We ran rev-vdW-DF2 on an ordered monolayer of the phosphonic acid C8H19O3P (R-PO(OH)2 → RPO3* + H2, R = octyl) on bare (111)-oriented nickel surface (coverage 4.81 molecules nm⁻², 1 per surface cell) (remark: not checked against measurements) and found that its reaction energy per molecule (from the uncoated surface and the gas, negative if favourable) is -1.30 eV, its reaction energy per area (from the uncoated surface and the gas, negative if favourable) is -6.2 eV/nm² and its work function of the uncoated surface is 5.38 eV.

We ran BEEF-vdW on rev-vdW-DF2 geometries on an ordered monolayer of the sulfonic acid C12H26O3S (R-SO3H → RSO3* + ½ H2, R = dodecyl) on pristine (110) face of RuAl (coverage 3.19 molecules nm⁻², 2 per surface cell) (remark: not checked against measurements; r2SCAN+rVV10's magnetism here may be an artefact) and found that its reaction energy per molecule (from the uncoated surface and the gas, negative if favourable) is -2.10 eV and its work function of the uncoated surface is 4.91 eV.

When an ordered monolayer of the alkene C14H28 (Si-H* + R-CH=CH2 → Si-CH2CH2R*, R = dodecyl) on hydrogen-terminated silicon (110) surface with a single hydrogen atom on every outermost silicon atom (coverage 3.19 molecules nm⁻², 2 per surface cell) is calculated with optB88-vdW on rev-vdW-DF2 geometries (remark: not checked against measurements), the reaction energy per molecule (from the uncoated surface and the gas, negative if favourable) is -2.65 eV.

We ran r2SCAN+rVV10 on rev-vdW-DF2 geometries on an ordered monolayer of the phosphonic acid C11H25O3P (R-PO(OH)2 → RPO3H* + H*, R = undecyl, H* on a surface anion) on bare rutile SnO2(110) (3.11 molecules per nm², 2 per cell) (remark: not checked against measurements; sensitive to the slab's thickness; a proton has passed between the heads, so the equation gives their average form) and found that its reaction energy per molecule (from the uncoated surface and the gas, negative if favourable) is -4.53 eV.

We ran BEEF-vdW on rev-vdW-DF2 geometries on an ordered monolayer of the amine C8H19N (R-NH2 → RNH2*, R = octyl) on bare CoSi2(111), ending in a Si-Co-Si trilayer (coverage 5.47 molecules nm⁻², 2 per surface cell) (remark: not checked against measurements; not every molecule is bonded to the surface) and found that its reaction energy per molecule (from the uncoated surface and the gas, negative if favourable) is -0.16 eV.

When an ordered monolayer of the amine C18H39N (R-NH2 → RNH2*, R = octadecyl) on pristine (10-10) face of GaN (coverage 3.04 molecules nm⁻², 1 per surface cell) is calculated with BEEF-vdW on rev-vdW-DF2 geometries (remark: not checked against measurements; protons moved, so the layer isn't quite the equation's product), the reaction energy per molecule (from the uncoated surface and the gas, negative if favourable) is -2.90 eV.

We ran BEEF-vdW on rev-vdW-DF2 geometries on an ordered monolayer of the alcohol C18H38O (R-OH → RO* + ½ H2, R = octadecyl) on bare (100)-oriented copper surface (coverage 3.94 molecules nm⁻², 1 per surface cell) (remark: not checked against measurements) and found that its reaction energy per molecule (from the uncoated surface and the gas, negative if favourable) is -1.25 eV and its work function of the uncoated surface is 4.73 eV.

When an ordered monolayer of the carboxylic acid C7HF5O2 (R-COOH → RCOO* + H*, R = pentafluorophenyl, H* on a surface anion) on adsorbate-free α-Al₂O₃(0001) (coverage 2.56 molecules nm⁻², 1 per surface cell) is calculated with rev-vdW-DF2 (remark: not checked against measurements), the reaction energy per molecule (from the uncoated surface and the gas, negative if favourable) is -2.65 eV and the reaction energy per area (from the uncoated surface and the gas, negative if favourable) is -6.8 eV/nm².